Computed values

Compound, Space group, System, Functional, Result
ordered In0.25Al0.25Ga0.5P, Cm, -, PBE, volume per atom 22.2 Å3/atom
RhGe, Pnma, "(100) surface, 11.4 Å film", PBE, work function Φ 4.54 eV
HfZrO4, Pmmn, "(010) surface, 3.6 Å film", MACE-MPA-0 (machine-learned potential), surface energy σ 0.83 J/m^2
ordered Sc0.25In0.375Al0.375N, Cmm2, "neutral indium-on-scandium antisite (site 1 of 2), 32-atom cell", PBE, mean outward displacement of first-shell atoms from the defect site 0.067 Å; max. displacement of host atoms 0.073 Å
defect chalcopyrite ZnGa2Te4, -, "silicon-for-gallium substitution (site 1 of 2), 1 in 10", PBE, unit cell dimension a 6.070 Å; c-axis lattice parameter 11.99 Å; avg. dopant–NN distance (4 neighbors) 2.628 Å; relative change in volume per atom 0.188 %
ordered In0.75Ga0.25N, Cm, "(010) surface, 8.6 Å film", MACE-MPA-0 (machine-learned potential), surface energy σ 1.26 J/m^2
TaW2C3, P-6m2, "neutral tungsten vacancy, 24-atom cell", r2SCAN, mean outward displacement of first-shell atoms from the defect site 0.114 Å; max. displacement of host atoms 0.127 Å
Cs2SnI6, Fm-3m, "(111) surface, 13.9 Å film", PBE, surface energy σ 0.04 J/m^2